{"compound": "amorphous InGaZnO₄ generated with a cooling rate of 3 K/ps", "system": "Zn atom (bonded to 4 O; 3.40 Å from the defect) at interstitial H (charge -1; as H on metal; nearest metals Zn at 1.6 Å, Zn at 1.9 Å, In at 2.5 Å, Zn at 2.7 Å and In at 2.8 Å)", "method": "DFT (r2SCAN)", "remark": "not checked against measurements; a learned potential made the glass; usually not the lowest form at this charge; includes a lasting rearrangement of the glass; without the cell's charged background, about 0.2 eV higher per unit of positive charge; with the core hole its sign may differ", "Zn 1s binding energy shift in the initial-state approximation, relative to the Zn mean in the pristine film [eV]": 0.05, "initial-state ΔBE(Zn 1s) vs. the same atom without the defect [eV]": -0.13}